{"formula": "IrO4W", "sg": "Cmmm, orthorhombic", "case": "(100) face, 13.1 Å film", "xc": "DFT-PBEsol", "surface energy [J/m2]": 1.80}
{"formula": "theta-aluminium oxide", "case": "(100) face, 5.7 Å film", "experimental value": "Al2O3 (phase not stated): mean surface energy = 0.905 J/m² (polycrystal)", "xc": "rigid-ion Morse (force field)", "surface energy [J/m2]": 1.70}
{"formula": "osbornite (titanium mononitride)", "case": "(110) face, 7.4 Å film", "xc": "MEAM (force field)", "surface energy [J/m2]": 2.62}
{"formula": "Al4CdPt", "sg": "R-3m, rhombohedral", "case": "(11-20) face, 6.4 Å film", "xc": "PET-OMat-S (machine-learned potential)", "surface energy [J/m2]": 0.98}
{"formula": "EuTe (europium(II) telluride)", "sg": "Fm-3m, cubic", "case": "(001) face, 6.4 Å film", "xc": "DFT (LDA)", "remark": "doubtful: it includes the strain energy of another functional's geometry", "surface energy [J/m2]": 0.48}
{"formula": "scheelite-type PbWO4", "sg": "I41/a", "case": "(001) surface, 11.9 Å film", "xc": "DFT-PBE", "surface energy [J/m2]": 0.29}
{"formula": "AlN2Y", "sg": "R3m, rhombohedral", "case": "(11-20) face, 5.1 Å film", "xc": "DFT-PBE", "surface energy [J/m2]": 1.03}
{"formula": "Ag2Pd", "sg": "Immm, orthorhombic", "case": "(001) face, 8.6 Å film", "xc": "revPBE", "remark": "doubtful: it includes the strain energy of another functional's geometry", "surface energy [J/m2]": 0.79}
{"formula": "alpha-quartz SiO2", "sg": "P3121", "case": "(0001) surface, 5.5 Å film", "experimental value": "SiO2 (quartz, P3121): mean surface energy = 0.78 J/m² (powder)", "xc": "SevenNet-l3i5 (machine-learned potential)", "surface energy [J/m2]": 2.20}
{"formula": "MoSi6W2", "sg": "Fmmm, orthorhombic", "case": "(001) face, 20.4 Å film", "xc": "rVV10", "remark": "doubtful: it includes the strain energy of another functional's geometry", "surface energy [J/m2]": 2.44}
{"formula": "GdTl3", "sg": "Pm-3m, cubic", "case": "(111) face, 5.5 Å film", "xc": "WC", "remark": "doubtful: it includes the strain energy of another functional's geometry", "surface energy [J/m2]": 0.68}
{"formula": "C2SiTi", "sg": "P3m1, trigonal", "case": "(11-20) face, 8.0 Å film", "xc": "revPBE", "remark": "doubtful: it includes the strain energy of another functional's geometry", "surface energy [J/m2]": 1.78}
{"formula": "galena (PbS)", "sg": "Fm-3m", "case": "(001) surface, 9.0 Å film", "xc": "DFT-PBE", "surface energy [J/m2]": 0.24}
{"formula": "Mg3Lu", "sg": "Pm-3m", "case": "(111) surface, 7.8 Å film", "xc": "DFT-PBE", "remark": "doubtful: it includes the strain energy of another functional's geometry", "surface energy [J/m2]": 0.86}
{"formula": "merenskyite (palladium ditelluride)", "case": "(11-20) face, 4.0 Å film", "xc": "DFT-PBE", "surface energy [J/m2]": 0.41}
{"formula": "face-centered cubic magnesium metal", "case": "(001) face, 20.3 Å film", "experimental value": "Mg (P63/mmc): mean surface energy = 0.79 J/m²", "xc": "MEAM (force field)", "surface energy [J/m2]": 0.80}
{"formula": "NaMgAs", "sg": "P4/nmm", "case": "(100) surface, 10.9 Å film", "xc": "rev-vdW-DF2", "remark": "doubtful: it includes the strain energy of another functional's geometry", "surface energy [J/m2]": 0.70}
{"formula": "PbS2Sn", "sg": "Amm2, orthorhombic", "case": "(010) face, 10.2 Å film", "xc": "rVV10", "remark": "doubtful: it includes the strain energy of another functional's geometry", "surface energy [J/m2]": 0.57}
{"formula": "CaMoO4 (calcium molybdenum oxide)", "sg": "I4_1/a, tetragonal", "case": "(001) face, 11.1 Å film", "xc": "DFT-r2SCAN", "surface energy [J/m2]": 0.56}
{"formula": "Fe3Re", "sg": "P6_3/mmc, hexagonal", "case": "(0001) face, 8.1 Å film", "xc": "PET-OMat-S (machine-learned potential)", "surface energy [J/m2]": 2.71}
{"formula": "B2NP", "sg": "R3m, rhombohedral", "case": "(11-20) face, 5.8 Å film", "xc": "vdW-DF2", "remark": "doubtful: it includes the strain energy of another functional's geometry", "surface energy [J/m2]": -0.28}
{"formula": "YTaO4 (yttrium orthotantalate)", "sg": "P2_1, monoclinic", "case": "(001) face, 10.6 Å film", "xc": "DFT-PBEsol", "surface energy [J/m2]": 1.85}
{"formula": "Co5Pt", "sg": "P2/m, monoclinic", "case": "(001) face, 6.1 Å film", "xc": "DFT-PBEsol", "surface energy [J/m2]": 2.77}
{"formula": "rock salt hafnium monocarbide", "sg": "Fm-3m, cubic", "case": "(001) face, 13.8 Å film", "experimental value": "HfC (phase not stated): mean surface energy = 2.13 J/m² (1723 K, multiphase equilibrium)", "xc": "DFT-PBEsol", "surface energy [J/m2]": 1.96}
{"formula": "MgTe", "sg": "F-43m", "case": "(110) surface, 6.9 Å film", "xc": "PET-OMAD-S+D3(BJ) (machine-learned potential)", "surface energy [J/m2]": 0.56}
{"formula": "O4SiSn", "sg": "P-42_1m, tetragonal", "case": "(100) face, 6.8 Å film", "xc": "MACE-MPA-0 (machine-learned potential)", "surface energy [J/m2]": 0.83}
{"formula": "AlBNP", "sg": "R3m, rhombohedral", "case": "(11-20) face, 7.9 Å film", "xc": "WC", "remark": "doubtful: it includes the strain energy of another functional's geometry", "surface energy [J/m2]": 1.62}
{"formula": "γ′-trinickel aluminide", "sg": "Pm-3m, cubic", "case": "(111) face, 6.1 Å film", "xc": "MEAM (force field)", "surface energy [J/m2]": 1.65}
{"formula": "Cs2PdI6", "sg": "I4/mmm", "case": "(100) surface, 4.6 Å film", "xc": "DFT-PBE", "surface energy [J/m2]": 0.10}
{"formula": "C14 Al2Hf", "sg": "P6_3/mmc, hexagonal", "case": "(10-10) face, 13.6 Å film", "xc": "MACE-MPA-0 (machine-learned potential)", "surface energy [J/m2]": 1.67}
{"formula": "YNi2B2C (yttrium nickel borocarbide)", "sg": "I4/mmm, tetragonal", "case": "(100) face, 3.5 Å film", "xc": "DFT-PBEsol", "surface energy [J/m2]": 2.37}
{"formula": "Cd3Os4Si3", "sg": "C2/m, monoclinic", "case": "(100) face, 21.0 Å film", "xc": "DFT-PBEsol", "surface energy [J/m2]": 1.42}